compound, case, functional, length of the P–P bond [Å], minimum P–In bond length [Å], longest P–In bond length [Å]
"InP(100)-(2×2), ending in P dimers with one H each", surface P atom (bonded to P and 2 In; level with the surface's top heavy atom; one of 4 alike), r2SCAN+rVV10, 2.24, 2.56, 2.57